Computed values

Formula	Space group	System	Functional	Remark	(dE_f/dε_∥)_min over orientations, (001) biaxial strain, tension positive, q = +1, EF = E_VBM [meV/%]	Biaxial strain coefficient of the defect formation energy ((001) plane, tensile positive), highest value over all orientations, charge state +1, Fermi energy at the valence-band edge [meV/%]	Strain derivative of the defect formation energy for uniaxial stress along [110] (tensile strain positive), charge state +1, EF at the VBM, minimum over defect orientations [meV/%]	Upper limit over orientations of the formation energy vs. tensile strain slope, uniaxial stress along [110], charge +1, Fermi energy at the valence band edge [meV/%]
cubic Y₂O₃	Ia3̄, No. 206	vacancy–aluminum defect pair (V_O–Al_Y), lowest-energy configuration for each charge state	r2SCAN	the supercell may bias an open shell's anisotropy; not checked against measurements	122	144	23	75